Calculated properties

With r2SCAN+D3(BJ)-ATM, we obtain for tetragonal Ag1 Ge1 In1 Se4 in I-4 a theoretical widest band gap in the vicinity of the Fermi level of 1.386 eV and a theoretical electronic gap between occupied and empty levels of 1.386 eV. In experiments on Ag1 Ge1 In1 Se4 (tetragonal), the band gap is 1.58 eV. With HSE06, we obtain for a neutral Te vacancy in trigonal Cd1 Pb2 Se1 Te2 in P-3m1 (24-atom supercell) a theoretical widest band gap in the vicinity of the Fermi level of 0.461 eV and a theoretical electronic gap between occupied and empty levels of 0.326 eV. With vdW-DF-cx, we obtain for a Se substitutional on O (site 4 of 4) in orthorhombic Al4 O7 Sn1 in Pmn2_1 (substituted fraction x = 1/28) a theoretical widest band gap in the vicinity of the Fermi level of 3.401 eV and a theoretical electronic gap between occupied and empty levels of 3.401 eV. Calculations on a P substitutional on C in cubic Rb2HgC4N4 (substituted fraction x = 1/16) with LDA yield a theoretical widest band gap in the vicinity of the Fermi level of 2.864 eV and a theoretical electronic gap between occupied and empty levels of 0.456 eV. With TASK, we obtain for a Lu substitutional on Cd in zinc blende CdS (substituted fraction x = 1/16) a theoretical widest band gap in the vicinity of the Fermi level of 2.675 eV and a theoretical electronic gap between occupied and empty levels of 0.000 eV. Experimentally, undoped CdS (zincblende, F-43m) has a band gap of 2.4 eV (300 K, direct). With MS2, we obtain for trigonal Al3 As3 Ga1 P1 in P3m1 a theoretical widest band gap in the vicinity of the Fermi level of 1.692 eV and a theoretical electronic gap between occupied and empty levels of 1.692 eV. Calculations on SrPtH4 in Immm with PBEsol yield a theoretical widest band gap in the vicinity of the Fermi level of 1.263 eV and a theoretical electronic gap between occupied and empty levels of 1.263 eV. With optB88-vdW, we obtain for a neutral F interstitial in trigonal Cs1 F6 La1 Pb1 in P3 (27-atom supercell) a theoretical widest band gap in the vicinity of the Fermi level of 4.189 eV and a theoretical electronic gap between occupied and empty levels of 0.329 eV.